Calculated properties

Task: estimate the PET-OMat-S (machine-learned potential) result for Sc2HfZnN [P4/mmm].
Answer: lowest optical phonon at the zone centre (negative if imaginary) 113.5 cm⁻¹

Q: What does DFT-r2SCAN give for cubic MgTiCuZn [F-43m] (under 10 GPa pressure)?
A: The lowest optical phonon at the zone centre (negative if imaginary) is 150.7 cm⁻¹.

Q: What does DFT-r2SCAN give for orthorhombic CaMg2Se3 [Immm]?
A: The lowest optical phonon at the zone centre (negative if imaginary) is 84.96 cm⁻¹, the mean lattice thermal conductivity at 300 K is 2.997 W/(m K) and the mean lattice thermal conductivity at 300 K with a single isotope of each element is 3.042 W/(m K).

Q: What does DFT-PBEsol give for ScTiNi2 [P4/mmm]?
A: The lowest optical phonon at the zone centre (negative if imaginary) is 130.0 cm⁻¹.

Q: What does DFT-PBEsol give for tetragonal BaO2 [I4/mmm] (+3% shear strain between [001] and [110])?
A: The lowest optical phonon at the zone centre (negative if imaginary) is 162.9 cm⁻¹, the mean electronic relative permittivity is 3.677 and the long-wavelength refractive index (mean over directions) is 1.917.
When unstrained BaO2 (I4/mmm) is measured, the refractive index is 1.85 (at 589 nm, greatest principal value).

Q: What does DFT-r2SCAN give for B2 NiMn [Pm-3m] ([111] axis strained by +4.5%, remaining dimensions unchanged)?
A: The lowest optical phonon at the zone centre (negative if imaginary) is 218.2 cm⁻¹.

Task: estimate the PET-OMAD-S (machine-learned potential) result for Zr2Si2TeSe [P4mm] (+2% biaxial strain in the (110) plane).
Answer: lowest optical phonon at the zone centre (negative if imaginary) 85.09 cm⁻¹

Task: estimate the DFT-PBEsol result for SrLiO2 [P4/mmm].
Answer: lowest optical phonon at the zone centre (negative if imaginary) 202.4 cm⁻¹